r2SCAN+rVV10 predicts that Ni2SbTe2 (P63/mmc) has a formation energy from the elements of -0.28 eV per atom.
r2SCAN+rVV10 gives Hg3TeI4 (Cc) a G-modulus of 6 GPa and an elastic modulus of 15 GPa.
HSE06 gives Nd2PtO4 (Cmce) (remark: 4f levels left out) a computed min. direct gap of 2.12 eV and a computed fundamental gap including spin–orbit effects of 1.96 eV.
r²SCAN gives the (010) surface plane of Pd3B (Pnma) an E_surf of 1.57 J m⁻².
Experiment gives LiCl (phase not stated) an electronic permittivity of 2.68 (squared refractive index extrapolated from visible to infinite wavelength). r²SCAN gives LiCl (P63mc) an ε_elec from r2SCAN of 2.41.
r2SCAN+U gives the (311) surface plane of double perovskite NbCoSr2O6 (Fm-3m) (without spin polarization) (remark: may be polar) an E_surf of 2.13 J m⁻².
r²SCAN predicts that the (11-20) surface plane of InB3O6 (P63mc) has an E_surf of 0.62 J m⁻².
r²SCAN gives the (113) surface plane of Ni9Mn2Nb (P4/mmm) an E_surf of 2.24 J m⁻².
HSE06 predicts that In3AsSe6 (P-1) has a computed min. direct gap of 1.92 eV and a computed fundamental gap including spin–orbit effects of 1.42 eV.
r2SCAN+U gives V4O9 (Pnma) a G-modulus of 47 GPa and an elastic modulus of 123 GPa.
r²SCAN predicts that a neutral missing magnesium atom in Bi2Mg3 (Ia-3) has a vacancy-induced Δμ_tot of 0.00 Bohr magnetons.
r²SCAN predicts that GaFe14Mn (Cmmm) has a formation energy from the elements of 0.00 eV per atom.